formula	case	method	remark	result
hydroxylated α-Al2O3(0001) (15.3 bridging OH/nm²)	Al atom (bonded to 3 Cl, and to O of the surface) of intact adsorbed AlCl3, at a coverage of 0.73/nm²	r²SCAN ΔSCF on r²SCAN+rVV10 geometries	its lab check passed, but had no case like this	EB(Al 2p3/2) − EB(substrate Al 2p3/2) 2.11 eV; Al 2p3/2 initial-state shift vs. the substrate line 1.95 eV; Al 2p3/2 core-level shift from the substrate line (final-state part only) 0.16 eV
bare AlN(10-10) surface	surface Al atom (bonded to 3 N, and to S of the adsorbate; 0.1 Å below the adsorbate-free surface's top heavy atom) beside intact adsorbed EtSH, at a coverage of 1.08/nm²	HSE06 ΔSCF on r²SCAN+rVV10 geometries	its lab check passed, but had no case like this; at best metastable, as a reacted form is lower	EB(Al 2p3/2) − EB(substrate Al 2p3/2) 0.46 eV
α-cristobalite SiO2(101) with 4.9 single silanols per nm²	Al atom (in C2H7AlN; bonded to N and C, and to 2 O of the surface) of the adsorbed product of the step O-AlEt2* + NH3 → O-AlEt(NH2)* + C2H6 (earlier: AlEt3 monomer binds at O-H and loses Et as C2H6), coverage 0.61 per nm²	PBEsol ΔSCF on r²SCAN+rVV10 geometries	not checked against measurements; the product may have lower forms	Al 2p3/2 core-level shift (CLS) referenced to Al with 3 bonded C neighbors in the isolated AlEt3 molecule 0.32 eV
O(2×1)/Mo(110) with threefold-hollow adsorption at θ_O = 0.5	Al atom (bonded to 3 C, and to O of the surface) of intact adsorbed AlEt3, at a coverage of 0.89/nm²	PBEsol ΔSCF on r²SCAN+rVV10 geometries	not checked against measurements; at best metastable, as a reacted form is lower	core-level Al 2p3/2 binding-energy shift (relative to Al bonded to 3 C in gaseous AlEt3, after adding the adsorbate-free surface's work function) -1.26 eV
Ru(0001)-(2×2) with 0.25 ML of O in hcp sites	Al atom (in CH3Al; bonded to C, and to O and 2 Ru of the surface) of reacted AlHMe2 (split into CH4Al (on O and Ru) and CH3 (on Ru)), at a coverage of 0.99/nm²	r²SCAN ΔSCF on r²SCAN+rVV10 geometries	not checked against measurements; other products may be lower	core-level Al 2p3/2 binding-energy shift (relative to Al bonded to H and 2 C in gaseous AlHMe2, after adding the adsorbate-free surface's work function) -1.53 eV; initial-state part of the Al 2p3/2 shift (relative to Al bonded to H and 2 C in gaseous AlHMe2, after adding the adsorbate-free surface's work function) 1.61 eV; final-state (screening) part of the Al 2p3/2 shift (relative to Al bonded to H and 2 C in gaseous AlHMe2, after adding the adsorbate-free surface's work function) -3.14 eV
bare RuAl(110) surface	surface Al atom (bonded to 6 Ru and 4 Al, and to Cl and Mo of the adsorbate; 0.2 Å below the adsorbate-free surface's top heavy atom) beside intact adsorbed MoO2Cl2, at a coverage of 1.00/nm²	r²SCAN ΔSCF on r²SCAN+rVV10 geometries	its lab check passed, but had no case like this; partly dissociated, with a bond stretched by over 18%; at best metastable, as a reacted form is lower	EB(Al 2p3/2) − EB(substrate Al 2p3/2) 0.59 eV; Al 2p3/2 initial-state shift vs. the substrate line 0.72 eV; Al 2p3/2 core-level shift from the substrate line (final-state part only) -0.13 eV
(2×1)-reconstructed Si(100) surface with one Si–OH and one Si–H per dimer, all Si–OH on the same side of the row	Al atom (bonded to O and 2 C, and to O of the surface) of intact adsorbed AlMe2(OiPr), at a coverage of 0.85/nm²	r²SCAN ΔSCF on r²SCAN+rVV10 geometries	not checked against measurements	Al 2p3/2 CLS (ref. Al bonded to O and 2 C in gas-phase DMAI) -2.05 eV; initial-state part of the Al 2p3/2 shift (relative to Al bonded to O and 2 C in gaseous AlMe2(OiPr)) -0.65 eV; final-state (screening) part of the Al 2p3/2 shift (relative to Al bonded to O and 2 C in gaseous AlMe2(OiPr)) -1.40 eV
bare NiAl(110) surface	surface Al atom (bonded to 6 Ni and 3 Al, and to F and S of the adsorbate; 0.1 Å above the adsorbate-free surface's top heavy atom) beside reacted SF4 (split into S (on Al and Ni), 2 × F (on Al and Ni) and 2 × F (on Al)), at a coverage of 1.08/nm²	PBEsol ΔSCF on r²SCAN+rVV10 geometries	its lab check passed, but had no case like this; other products may be lower	EB(Al 2p3/2) − EB(substrate Al 2p3/2) 0.81 eV
O-covered Ir(111) (0.25 ML, fcc sites, 2×2)	Al atom (bonded to 3 Cl, and to O of the surface) of intact adsorbed AlCl3, at a coverage of 0.98/nm²	r²SCAN ΔSCF on r²SCAN+rVV10 geometries	not checked against measurements	Al 2p3/2 binding energy shift relative to Al bonded to 3 Cl in gas-phase AlCl3, with the work function of the adsorbate-free surface added -2.84 eV; Al 2p3/2 binding-energy shift excluding final-state relaxation, with the pre-adsorption surface work function added (reference: Al bonded to 3 Cl in gas-phase AlCl3) -0.80 eV; core-hole screening part of ΔEB(Al 2p3/2) relative to Al coordinated by 3 Cl in AlCl3(g), with the adsorbate-free work function Φ added -2.04 eV